GGA-PBEsol predicts that InGaNSb (R3m) (+1.6% biaxial strain in the (10-10) plane) (remark: doubtful) has a mean Fermi velocity of 4.373 10⁵ m/s and an energy relative to the unstrained cell of 3.271 meV/atom. PET-MAD-S 1.6 (machine-learned potential) gives Hf3ZrS8 (P-4m2) (at 12 GPa) a volume of 18.7 Å³ per atom.